Computed values

hydroxylated α-Al2O3(0001) with a bridging OH density of 15.3 nm⁻², gain peak (mostly the antisymmetric deformation of CH3 bonded to C) in the infrared difference spectrum (after less before, reacting groups only, field normal to the surface, 20 cm-1 line width) of the step O-H* + Hf(MeCp)2Me(OMe) → O-Hf(MeCp)2(OMe)* + CH4, 1.4 nm² supercell by r2SCAN+rVV10 (remark: such values missed their lab check in r2SCAN+rVV10; the product may have lower forms) -> harmonic frequency 1476 cm^-1
amorphous indium gallium zinc oxide with an atomic ratio of In:Ga:Zn = 3:1:2, Zn atom (bonded to 4 O; to 5 O without the defect; 3.88 Å from the defect) at an O vacancy (charge +2; the missing O was bonded to 2 In, 1 Ga and 1 Zn; nearest metals In at 2.1 Å, In at 2.3 Å, Ga at 2.4 Å, Zn at 2.9 Å and Ga at 3.3 Å) by HSE06 on r2SCAN geometries (remark: such values missed their lab check; a learned potential made the glass; includes a lasting rearrangement of the glass) -> ⁶⁷Zn NMR quadrupolar coupling parameter C_Q -19.1 MHz